Formula	Symmetry	Functional	Result
BiBaSb	Cmcm	r2SCAN+rVV10	average QTAIM charge of Ba 1.23 e; average QTAIM charge of Bi -0.53 e; average QTAIM charge of Sb -0.70 e
Zr2V3W	R-3m	r2SCAN meta-GGA	volume scaling exponent of the magnetic moment 11.0; bulk modulus −V(∂P/∂V) 136 GPa
Ga$_5$Rh$_6$Co	Immm	r2SCAN meta-GGA	volume 13 Å³ per atom
Hf$_4$MnS$_8$	R$\bar{3}$m	r2SCAN meta-GGA	absolute value of the spin moment μ$_S$ at the Mn site (SOC included) 4.26 Bohr magnetons
AuZn4Ga	Imma	r2SCAN meta-GGA	V$_{zz}$(Ga) -9.18 ×10²¹ V/m²; (V$_{xx}$ − V$_{yy}$)/V$_{zz}$ at the Ga site 0.09; magnitude of the Ga quadrupole coupling constant 38.0 MHz; maximum gallium nuclear quadrupole resonance (NQR) frequency 19.0 MHz
CsGeI$_2$Br	Cm	r2SCAN+rVV10	formation energy relative to the convex hull 4 meV/atom; atomization energy per atom 2.88 eV/atom; ρ 4.52 g/cm³; ΔE$_f$ with SOC -1.021 eV/atom
C26H24Cl2CoN4O8	P-1	r2SCAN+rVV10	magnetization 0.053 T
Sr2Pd4Ge3Bi	P-4m2	r2SCAN meta-GGA	per-atom electron population of the occupied Bi(6s) states 1.7; centre of gravity of the occupied Bi 6s states with respect to the Fermi energy -11.30 eV; per-atom electron population of the occupied Bi(6p) states 3.4; centre of gravity of the occupied Bi 6p states with respect to the Fermi energy -3.29 eV